Calculated properties

[r2SCAN] low-density amorphous InGaZnO4 (mass density 4.75 g/cm³) containing an O_i defect, site relaxing to an O–O peroxide dimer in the 0 charge state, with two Ga neighbors at 1.90 and 1.95 Å on one end, Zn at 2.07 Å and In at 2.33 Å on the other (remark: a learned potential made the glass; not checked against measurements, and a related check on crystals missed; a single hole may be bound too weakly; one site in one model): transition level below conduction band (0/-1) = 0.82 eV, transition level below conduction band (-1/-2) = 0.92 eV, transition level above valence band (0/-1) = 0.78 eV, transition level above valence band (-1/-2) = 0.68 eV